Computed values

At the harmonic transition-state theory on RPBE//rev-vdW-DF2 level, the reaction Zr(MeCp)2(CH3)* → Zr(MeCp)2* + CH3* on Al-terminated D023-ZrAl3(110) shows a log10 of the forward rate constant in s⁻¹ (200 °C) of 6.6, a log10 of the forward rate constant in s⁻¹ (300 °C) of 7.7, a log10 of the forward rate constant in s⁻¹ (400 °C) of 8.5 and a log10 of the backward rate constant in s⁻¹ (300 °C, per site at unit coverages) of 5.7.

According to harmonic transition-state theory on r2SCAN+rVV10//rev-vdW-DF2, the reaction MoH2Cp2* → MoHCp2* + H* on Mo(110) precovered with 6.8 O per nm² (1.75 nm² cell) (remark: the same calculation in rev-vdW-DF2 missed its lab check on clean surfaces' barriers; an adsorbate's ring lies on the surface, and has nearly left its metal; may be too fast, as any rise to the separated fragments isn't counted) has a log10 of the forward rate constant in s⁻¹ (200 °C) of 12.1, a log10 of the forward rate constant in s⁻¹ (300 °C) of 12.3 and a log10 of the forward rate constant in s⁻¹ (400 °C) of 12.4.

At the harmonic transition-state theory on optB88-vdW//rev-vdW-DF2 level, the elementary step CH2C(O)CHCO* + O* → CHC(O)CHCO* + OH* on Rh(100) (remark: the same calculation in rev-vdW-DF2 missed its lab check on barriers) shows a log10 of the forward rate constant in s⁻¹ (200 °C, per site at unit coverages) of -0.2, a log10 of the forward rate constant in s⁻¹ (300 °C, per site at unit coverages) of 2.0, a log10 of the forward rate constant in s⁻¹ (400 °C, per site at unit coverages) of 3.5 and a log10 of the backward rate constant in s⁻¹ (300 °C, per site at unit coverages) of 5.1.

At the harmonic transition-state theory on RPBE//rev-vdW-DF2 level, the reaction Ru(Me-amd)2(CO)2* + O* → Ru(Me-amd)2(CO)* + CO2* on Ru(0001) precovered with 7.5 O per nm² (1.59 nm² cell, Me-amd: N,N'-dimethylacetamidinate) (remark: the barrier may be far too high, as the path may not begin at the reactant's lowest pose; the barrier may be too low, as DFT didn't follow the whole path; DFT didn't follow the whole path; may be too fast, as any rise to the separated fragments isn't counted) shows a log10 of the forward rate constant in s⁻¹ (200 °C, per site at unit coverages) of -5.5, a log10 of the forward rate constant in s⁻¹ (300 °C, per site at unit coverages) of -2.1 and a log10 of the forward rate constant in s⁻¹ (400 °C, per site at unit coverages) of 0.2.

At the harmonic transition-state theory on optB88-vdW//rev-vdW-DF2 level, the reaction Ni(CH2CHCH2)* + H* → Ni* + CH3CHCH2* on Al-terminated NiAl(100) (remark: the same calculation in rev-vdW-DF2 missed its lab check on barriers; a lower minimum lies just before the saddle) shows a log10 of the forward rate constant in s⁻¹ (200 °C, per site at unit coverages) of -0.9, a log10 of the forward rate constant in s⁻¹ (300 °C, per site at unit coverages) of 1.5 and a log10 of the forward rate constant in s⁻¹ (400 °C, per site at unit coverages) of 3.2.

At the harmonic transition-state theory on optB88-vdW//rev-vdW-DF2 level, HI dissociation (HI* → H* + I*) on Al/Sc-terminated Al3Sc(111) carrying 6.0 preadsorbed I per square nanometre (A = 1.16 nm²) (remark: the same calculation in rev-vdW-DF2 missed its lab check on clean surfaces' barriers) shows a log10 of the forward rate constant in s⁻¹ (200 °C) of 10.9, a log10 of the forward rate constant in s⁻¹ (300 °C) of 11.2, a log10 of the forward rate constant in s⁻¹ (400 °C) of 11.5, a log10 of the backward rate constant in s⁻¹ (300 °C, per site at unit coverages) of 2.6 and a log10 of the reaction probability per collision from the gas (300 °C, if the layer doesn't block it) of -1.1.

According to harmonic transition-state theory on RPBE//rev-vdW-DF2, H2O* → OH* + H* on EtCp-precovered Ir(211) (1.6 EtCp/nm²) (A = 1.82 nm²) has a log10 of the forward rate constant in s⁻¹ (200 °C) of 9.2, a log10 of the forward rate constant in s⁻¹ (300 °C) of 9.8, a log10 of the forward rate constant in s⁻¹ (400 °C) of 10.2 and a log10 of the backward rate constant in s⁻¹ (300 °C, per site at unit coverages) of 3.7.

According to harmonic transition-state theory on r2SCAN+rVV10//rev-vdW-DF2, CH3N(CH3)CH2CH2(ads) → N(CH3)2(ads) + C2H4(ads) on Ni2Al3(10-11) with Al termination (remark: the same calculation in rev-vdW-DF2 missed its lab check on barriers) has a log10 of the forward rate constant in s⁻¹ (200 °C) of 1.1, a log10 of the forward rate constant in s⁻¹ (300 °C) of 3.5, a log10 of the forward rate constant in s⁻¹ (400 °C) of 5.2 and a log10 of the backward rate constant in s⁻¹ (300 °C, per site at unit coverages) of -5.4.

At the harmonic transition-state theory on rev-vdW-DF2 level, the reaction AlH(dmap)* → Al(dmap)* + H* on Al/Cu-terminated θ-CuAl2(101) (dmap: 1-dimethylamino-2-propoxide) (remark: this method missed its lab check on barriers) shows a log10 of the forward rate constant in s⁻¹ (200 °C) of 9.0, a log10 of the forward rate constant in s⁻¹ (300 °C) of 9.6, a log10 of the forward rate constant in s⁻¹ (400 °C) of 10.1 and a log10 of the backward rate constant in s⁻¹ (300 °C, per site at unit coverages) of 8.7.

According to harmonic transition-state theory on r2SCAN+rVV10//rev-vdW-DF2, the reaction iPr-dad* → CH3CH(CH3)NCHCNCH(CH3)CH3* + H* on Co/Si-terminated CoSi2(110) (iPr-dad: 1,4-diisopropyl-1,4-diazabutadiene) (remark: the same calculation in rev-vdW-DF2 missed its lab check on barriers) has a log10 of the forward rate constant in s⁻¹ (200 °C) of 8.9, a log10 of the forward rate constant in s⁻¹ (300 °C) of 9.7, a log10 of the forward rate constant in s⁻¹ (400 °C) of 10.3, a log10 of the backward rate constant in s⁻¹ (300 °C, per site at unit coverages) of 6.1 and a log10 of the reaction probability per collision from the gas (300 °C) of 0.0.

According to harmonic transition-state theory on rev-vdW-DF2, the surface reaction CH2OH_ads → HCHO_ads + H_ads on RuAl(110), Al/Ru termination (remark: this method missed its lab check on barriers) has a log10 of the forward rate constant in s⁻¹ (200 °C) of 7.4, a log10 of the forward rate constant in s⁻¹ (300 °C) of 8.5, a log10 of the forward rate constant in s⁻¹ (400 °C) of 9.3 and a log10 of the backward rate constant in s⁻¹ (300 °C, per site at unit coverages) of -0.5.